Computed values

formula; symmetry; case; method; remark; result
cubic copper; Fm-3m; S atom adsorption on the (111) surface, unreconstructed vicinal (332), close-packed B-type steps (triangular microfacet), terrace width 11.7 Å, one S per 7.6 Å of step length, S in an fcc site at the step, bound to 2 step-edge and 1 terrace Cu; PBEsol; -; "z − z(unrelaxed step edge) 1.52 Å; in-plane offset Δx from the unrelaxed step edge in the step-down direction -0.66 Å; d_min(S-Cu) 2.18 Å"
4H-silicon carbide; -; interstitial Ga, most stable configuration on the diffusion path; PBEsol; "a rival form or path lies close; not checked against measurements"; "relaxation volume (charge state +3, electron reservoir at the VBM) 13.0 Å3; relaxation volume ΔV_rel of the +3 charge state, Fermi energy at the conduction band edge 13.5 Å3"
amorphous In2O3 (a-In2O3); -; O atom (bonded to 4 In at 2.12 to 2.30 Å), quenched, defect-free, sample ID 1; r2SCAN with semicore states; "such values missed their lab check; a learned potential made the glass"; ¹⁷O quadrupole coupling C_Q (eQV_zz/h) 2.08 MHz
PF2 adsorbate on Ir(111); -; -; RPBE//rev-vdW-DF2; the same calculation in rev-vdW-DF2 missed its lab check; ΔE_form with HF, PH3 and H2 gases as the energy reference -2.17 eV
the reaction SiHBr2* → SiBr2* + H* on Si-terminated tetragonal WSi2(112); -; -; RPBE//rev-vdW-DF2; not checked against measurements; energy change of the surface reaction, each species adsorbed on its own -0.19 eV
cubic zirconium nitride; Fm-3m; interstitial F, most stable position, F coordination: 4 Zr + 4 N; r²SCAN; -; "d_min(F-Zr) 2.10 Å; d_min(F-N) 2.24 Å; distance from F to the nearest ideal N lattice site 1.99 Å"
reaction TaCp(CO)3* → Ta(CO)3* + (Cp)* on Si-terminated TaSi2(10-12); -; -; RPBE//rev-vdW-DF2; "the surface itself rearranges; the barrier may be far too high, as the path may not begin at the reactant's lowest pose; no saddle was found on the path"; energy barrier of the proposed pathway from the adsorbed reactant 1.57 eV
silicon; -; complex formed by a substitutional In dopant and interstitial H, most favourable atomic arrangement for each defect charge; r²SCAN; -; "P_min (q = 0), lowest principal value of the elastic dipole tensor P_ij (P > 0 for expansion) 10.0 eV; middle principal value of the elastic dipole tensor P_ij at q = 0 (positive = expands the crystal) 11.5 eV; maximum eigenvalue of the elastic dipole tensor P_ij for q = 0 (positive = expansive) 12.6 eV"